Calculated properties

clean TiN(100) surface, surface Ti atom (bonded to 5 N, and to F of the adsorbate; 0.1 Å above the adsorbate-free surface's top heavy atom; one of 2 alike) beside reacted XeF2 (split into Xe (on Ti) and 2 × F (on Ti)), coverage 0.86 per nm² by RPBE ΔSCF on r2SCAN+rVV10 geometries (remark: its lab check passed, but had no case like this; its calibration, in a metal, may not carry over; other products may be lower) → binding energy Eb of the titanium 2p3/2 level with respect to the Fermi energy after calibration to one experimental line 455.57 eV
clean C54 TiSi₂(001) surface, surface Ti atom (bonded to 8 Si, and to C of the adsorbate; level with the adsorbate-free surface's top heavy atom) beside reacted SiMe3Cl (split into C3H9Si (on Si and Ti) and Cl (on Ti)), coverage 0.64 per nm² by PBEsol ΔSCF on r2SCAN+rVV10 geometries (remark: its lab check passed, but had no case like this; the thin slab distorts; the surface is metastable, as it has a lower form; its calibration, in a metal, may not carry over; other products may be lower) → binding energy Eb of the titanium 2p3/2 level with respect to the Fermi energy after calibration to one experimental line 453.90 eV